Simulation summary

single Fe atom on suspended h-BN monolayer with a tetravacancy centred on one N whose 6 edge atoms are each terminated by one H, landing site, 74 atoms in the sheet supercell by HSE06+rVV10 on r2SCAN+rVV10 geometries => absolute HOMO level on the vacuum scale, atom side -4.45 eV, E_LUMO − E_vac (atom side) -2.23 eV
amorphous In-Ga-Zn-O (In:Ga:Zn = 1:3:2), O atom (bonded to 1 Ga and 2 Zn; to 2 Ga and 2 Zn without the defect; 2.86 Å from the defect) at an O vacancy (charge +2; the missing O was bonded to 3 Ga; nearest metals Ga at 1.7 Å, Ga at 1.9 Å, Zn at 3.1 Å, Zn at 3.3 Å and Ga at 3.4 Å) by LAK on r2SCAN geometries (remark: such values missed their lab check; a learned potential made the glass; includes a lasting rearrangement of the glass) => ¹⁷O quadrupole coupling constant (C_Q) 4.25 MHz
α-cristobalite SiO2(101) with 4.9 single silanols per nm², reaction O-SiMe3* + Sn(NMe2)4 → O-Sn(NMe2)3* + SiMe3(NMe2) (inhibitor's displacement; following O-H* + SiMe3(NMe2) → O-SiMe3* + HNMe2; the grafted Si is bonded to one O of the surface), 1.63 nm² cell by HSE06-D3(BJ)//r2SCAN+rVV10 (remark: not checked against measurements) => reactant adsorption energy (negative if bound) -1.35 eV, ΔE_rxn from the separated reactants to the separated products -0.37 eV, energy change from the separated reactants to the separated products, at the energetically preferred site found -0.45 eV, reaction energy ΔE, separated reactants → adsorbed products (before desorption) -0.03 eV
4H-carborundum, interstitial Mo atom, polytype 4H, charge state 0, defect conc. 1E20/cm³, directional avg. by r2SCAN + T-matrix and Boltzmann transport (remark: this method missed its lab check) => phonon thermal conductivity at 200 K 231 W/(m·K), phonon thermal conductivity at 400 K 109 W/(m·K), phonon thermal conductivity at 600 K 77.2 W/(m·K)
an O vacancy with added N near the interface of amorphous HfO2 on amorphous InGa3Zn2O8, 0.1 Å into the amorphous HfO2 from interface 2 by DFT-HSE06 (remark: one site in one model; the defect moves or rebonds away from this site; a lower structure may be missing; includes a wider rearrangement of the stack; its depth differs with its charge; not checked against measurements) => detachment energy of nitrogen as a free atom when the Fermi level lies at the valence band edge of amorphous InGa₃Zn₂O₈ 5.84 eV, energy released on binding a free N atom, with the Fermi level at mid-gap of amorphous InGa₃Zn₂O₈ 2.98 eV
amorphous indium zinc oxide with an atomic In:Zn ratio of 1:3, Zn atom (neighbours O at 1.94, 1.96 and 2.10 Å; H at 1.57 Å; nearest metal Zn at 2.82 Å; 1.57 Å from the defect) at an O vacancy holding one H (charge -1; as H on metal; the missing O was bonded to 1 In and 3 Zn; nearest metals In at 1.4 Å, Zn at 1.8 Å, Zn at 2.1 Å, Zn at 2.7 Å and Zn at 3.3 Å) by HSE06 ΔSCF on r2SCAN geometries (remark: not checked against measurements; a learned potential made the glass; it may ionize in a larger cell; metals trap two of the electrons, and in HSE06 such forms are almost never as stable as charge +1; without the cell's charged background, about 0.2 eV higher per unit of positive charge) => Zn 2p binding energy relative to the average for zinc in the defect-free film -0.09 eV
Cl on O's site in amorphous In-Ga-Zn oxide (In:Ga:Zn = 2:2:1), Fermi level at the conduction band minimum, against ½Cl2 and ½O2 by DD-PBE0 (remark: a learned potential made the glass; not checked against measurements; some of its traps are shallow in r2SCAN, and may ionise in a larger cell) => SD of E_form over sites (charge state -1) 0.66 eV
columbium carbide (NbC) (space group Fm3̄m), vacancy-mediated migration of Co, C-site substitutional–vacancy pair, vacancy also on the C site by HSE06 on r2SCAN geometries (remark: not checked against measurements; a hybrid on so coarse a k-mesh is unreliable in a metal; activation energies built on it missed their lab check) => E_m (3D) 2.33 eV